Simulation summary

| crystal | space group | functional | lowest optical phonon at the zone centre (negative if imaginary) [cm⁻¹] |
|---|---|---|---|
| SnCd2STe2 | C2/m | MACE-MPA-0 (machine-learned potential) | -70.92 |